DFT results

| compound | symmetry | case | functional | remark | result |
|---|---|---|---|---|---|
| HC2N3 | Cmc21 | neutral N interstitial, 48-atom cell | DSH | - | calculated widest gap near the Fermi level 3.605 eV; calculated gap between filled and empty levels 3.605 eV; net spin moment of the cell 1 μB; largest spin moment on one atom 0.289 μB |
| Ta4AlGe | #97 | - | SOGGA | doubtful: it includes the strain energy of another functional's geometry | formation energy -0.29 eV per atom |
| LiVSi2O6 | #15 | - | rVV10 | - | largest spin moment on one atom 1.797 μB |
| V6Mo | C2/m | - | DFT (PBEsol) | - | lowest optical phonon at the zone centre (negative if imaginary) 187.8 cm⁻¹ |